Calculated properties

According to r²SCAN+rVV10, Sr3GeO(100) [Pnma]/Ge(110) [Fd-3m] has a separation work of 1.75 J/m^2, a shortest nearest-neighbour distance across the interface of 2.35 Å and an interface dipole (ID) of -2.51 eV. According to r²SCAN+rVV10, Fm-3m Rh(100) on Pm-3m KMnF3(100) (remark: this method failed a lab check: work of separation) has a separation work of 1.02 J/m^2. According to r²SCAN+rVV10, Ag(100) [Fm-3m]/Rb2CaH4(001) [I4/mmm] (remark: this method failed a lab check: work of separation) has a separation work of 0.455 J/m^2. At the r²SCAN+rVV10 level, LaOCl(001) [P4/nmm]/Si(110) [Fd-3m], lattice match 2 shows a separation work of 0.359 J/m^2, a shortest nearest-neighbour distance across the interface of 2.27 Å and an interface dipole (ID) of -1.14 eV. According to r²SCAN+rVV10, Pm-3m SrTiO3(100) on F-43m ZnTe(100) has a separation work of 0.764 J/m^2, a shortest nearest-neighbour distance across the interface of 1.93 Å and an interface dipole (ID) of -2.71 eV. According to r²SCAN+rVV10, Ca2Sn(001) [Pnma]/HfO2(001) [P4_2/nmc] has a separation work of 1.24 J/m^2 and a shortest nearest-neighbour distance across the interface of 2.30 Å. At the r²SCAN+rVV10 level, MgBe2N2(0001) [P-3m1]/Al6Ge5(10-11) [R-3c] shows a separation work of 0.723 J/m^2, a shortest nearest-neighbour distance across the interface of 1.99 Å and an interface dipole (ID) of -1.48 eV. According to r²SCAN+rVV10, TaB(010) [Cmcm]/CuMnAs(100) [P4/nmm] has a separation work of 3.89 J/m^2, a shortest nearest-neighbour distance across the interface of 2.35 Å and a contact potential difference of 0.173 eV. According to r²SCAN+rVV10, Re(0001) [P6_3/mmc]/SrN2O6(111) [Pa-3] (remark: this method failed a lab check: work of separation) has a separation work of 2.15 J/m^2. According to r²SCAN+rVV10, Pm-3m Ti3AlC(100) on Pm-3m Ti3AlN(100) has a separation work of 4.69 J/m^2, a shortest nearest-neighbour distance across the interface of 2.09 Å and a contact potential difference of 0.595 eV. According to r²SCAN+rVV10, I4/mmm MoSi2(001) on Fm-3m RbF(100) (remark: this method failed a lab check: work of separation) has a separation work of 0.533 J/m^2. At the r²SCAN+rVV10 level, Cu3TaS4(110) [P-43m]/SrTiO3(110) [Pm-3m], lattice match 2 shows a separation work of 0.939 J/m^2, a shortest nearest-neighbour distance across the interface of 1.91 Å and an interface dipole (ID) of 2.40 eV. At the r²SCAN+rVV10 level, Nb4AlC3(0001) [P6_3/mmc]/W(110) [Im-3m] shows a separation work of 5.26 J/m^2, a shortest nearest-neighbour distance across the interface of 2.67 Å and a contact potential difference of -0.388 eV. At the r²SCAN+rVV10 level, SrBi2Ta2O9(100) [Cmc2_1]/BaTiO3(100) [Amm2] shows a separation work of 1.59 J/m^2, a shortest nearest-neighbour distance across the interface of 1.87 Å and an interface dipole (ID) of 1.62 eV. At the r²SCAN+rVV10 level, RbNdSe2(0001) [R-3m]/ZrS2(0001) [P-3m1] shows a separation work of 0.402 J/m^2, a shortest nearest-neighbour distance across the interface of 3.25 Å and an interface dipole (ID) of -3.59 eV. According to r²SCAN+rVV10, Pnma TiSi(210) on P-421m AgYTe2(001) (remark: this method failed a lab check: work of separation) has a separation work of 0.920 J/m^2. According to r²SCAN+rVV10, Al(111) [Fm-3m]/LiC(101) [Immm] (remark: this method failed a lab check: work of separation) has a separation work of 0.341 J/m^2. At the r²SCAN+rVV10 level, GdVO4(100) [I4_1/amd]/Ge2As2Te5(0001) [P-3m1] shows a separation work of 0.336 J/m^2, a shortest nearest-neighbour distance across the interface of 3.08 Å and an interface dipole (ID) of 0.200 eV. At the r²SCAN+rVV10 level, Co(0001) [P6_3/mmc]/CdS(0001)A [P6_3mc] (remark: this method failed a lab check: work of separation) shows a separation work of 1.54 J/m^2. According to r²SCAN+rVV10, NaTmS2(0001) [R-3m]/CaF2(111) [Fm-3m] has a separation work of 0.460 J/m^2, a shortest nearest-neighbour distance across the interface of 2.38 Å and an interface dipole (ID) of -0.980 eV. According to r²SCAN+rVV10, Fm-3m Al(110) on Fm-3m K2PdCl6(110) (remark: this method failed a lab check: work of separation) has a separation work of 1.33 J/m^2. At the r²SCAN+rVV10 level, Al2O3(100) [C2/m]/AlNbO4(001) [C2/m] shows a separation work of 1.32 J/m^2, a shortest nearest-neighbour distance across the interface of 1.85 Å and an interface dipole (ID) of -0.409 eV. At the r²SCAN+rVV10 level, CdSe(11-20) [P6_3mc]/BiVO4(010) [C2/c] shows a separation work of 0.621 J/m^2, a shortest nearest-neighbour distance across the interface of 2.30 Å and an interface dipole (ID) of -0.420 eV. At the r²SCAN+rVV10 level, Ti(10-11) [P6_3/mmc]/ThSiO4(110) [I4_1/amd] (remark: this method failed a lab check: work of separation) shows a separation work of 1.90 J/m^2.